* Tc3N in P-3m1: DFT-r2SCAN magnetic moment 0.00 μB per atom